First-principles data

K₂ScTiAs₂O (#71) was studied in HSE06, where its largest sphere-integrated Ti moment magnitude equals 0.71 μB.